Calculated properties

| compound | symmetry | case | method | remark | result |
|---|---|---|---|---|---|
| GeSiO4 | Cmmm | on the lattice of SnSiO4 | GW (G0W0 from PBE) | - | calculated smallest direct gap 2.905 eV |
| La2ScAlO6 | R-3, no. 148 | -0.5% uniaxial strain along [1-100] | DFT-PBEsol | - | lattice constant c 13.46 Å; density 6.216 g/cm³; mean distance to the nearest neighbour 2.019 Å; shortest distance from La to its first shell of neighbours 2.371 Å; longest distance from La to its first shell of neighbours 2.489 Å; mean transverse strain 0.266 % |
| ordered Si0.25Ge0.75O2 | Immm, no. 71 | -1.5% biaxial strain in the (001) plane | PBE+D3(BJ) | - | calculated band gap 2.16 eV |
| TbNiGaSi | I4_1/amd, no. 141 | - | DFT-PBE | - | volume 17.3 Å³ per atom |
| La3Ti2N3O4 | I-4m2 | at 8 GPa | DFT-PBEsol | - | volume 12.5 Å³ per atom |
| Zr4HfCN4 | R3m, no. 160 | - | MACE-MPA-0 (machine-learned potential) | - | lowest optical phonon at the zone centre (negative if imaginary) 80.05 cm⁻¹ |
| ZrSi5N8 | I-4, no. 82 | -1.5% biaxial strain in the (001) plane | HSE06@PBE | - | calculated band gap 4.73 eV |
| ZrSi | Fm-3m, no. 225 | - | DFT (LDA) | - | elastic constant C44 22.98 GPa |
| In4AlP2Sb3 | Imm2 | -1% biaxial strain in the (001) plane | MACE-MPA-0 (machine-learned potential) | - | volume 30.3 Å³ per atom |
| MnBi | P6_3/mmc, no. 194 | -1.5% biaxial strain in the (11-20) plane | DFT (LDA) | doubtful | density of states within about 0.2 eV of the Fermi level 0.904 states/eV per atom |
| Al2TaNbO8 | Pnc2 | +1.5% biaxial strain in the (100) plane, other dimensions held | DFT-r2SCAN | - | mean distance to the nearest neighbour 1.899 Å; shortest distance from Al to its first shell of neighbours 1.889 Å; longest distance from Al to its first shell of neighbours 1.962 Å |
| AuAlO2 | P3m1 | - | PBE+D3(BJ) | doubtful | density of states within about 0.2 eV of the Fermi level 0.428 states/eV per atom |
| La3Pb | Pm-3m, no. 221 | - | DFT-PBEsol | - | density of states within about 0.2 eV of the Fermi level 1.310 states/eV per atom; shear modulus (Hill average) 24.84 GPa; Young's modulus (Hill average) 63.16 GPa; elastic constant C11 68.50 GPa; elastic constant C12 34.86 GPa; elastic constant C44 32.26 GPa |
| TaWMo2 | P2/m, no. 10 | - | EAM (force field) | without LO-TO splitting | top optical phonon 255 cm⁻¹ |
| CaFCl | P63/mmc | +1% biaxial strain in the (11-20) plane | DFT-PBE | - | strain normal to the (11-20) plane -1.017 % |
| InGaAl2S5O | P1 | -3% biaxial strain in the (001) plane | DFT-PBEsol | - | lattice constant a 7.086 Å; lattice constant b 7.525 Å; lattice constant c 7.918 Å; density 3.824 g/cm³; mean distance to the nearest neighbour 2.141 Å; shortest distance from In to its first shell of neighbours 2.081 Å |